* Ge5Si3 [Pm], +3.6% biaxial strain in the (001) plane: r²SCAN strain energy per atom 32.02 meV per atom, direction-averaged in-plane stress σ$_{ip}$ (positive for tension) 6.157 GPa
* trigonal NaGeO$_{6}$I [#149]: GGA-PBEsol cell volume per atom 12.7 Å³ per atom
* orthorhombic PtRuO$_{4}$ [#65], (001)-plane biaxial strain: +2.4%: r²SCAN lattice constant a 6.536 Å, unit cell dimension b 6.545 Å, c-axis length 3.083 Å, ρ 9.070 g/cm^3, average distance from each atom to its closest neighbor 1.984 Å, minimum first-shell distance around Ru 1.974 Å
* trigonal GeSiC [#156], at 12 GPa: r²SCAN cell volume per atom 13.0 Å³ per atom